DFT results

We ran r²SCAN on Sr4MoVO8 (space group Cmmm) and found that its density of states within about 0.4 eV of the Fermi level is 0.226 states/eV per atom, its spin polarisation near the Fermi level is 83.81 % and its largest spin moment on one atom is 1.250 μB.

When a (110) film of Ag3Al7 (about 12 Å thick ({551} on the underlying cubic axes), with Sn for the outermost Al) is calculated with optB88-vdW, the work function is 4.30 eV.

When the neutral point defect La_i in La2Ag4ZnAl3 (space group C222) (30-atom host supercell, chemical potentials taken from the elemental phases) is calculated with optB88-vdW (remark: doubtful: it includes the strain energy of another functional's geometry), the formation energy is 3.77 eV.

When CuAgCl8 (space group C2) is calculated with r2SCAN+D3(BJ), the density of states within about 0.4 eV of the Fermi level is 0.432 states/eV per atom.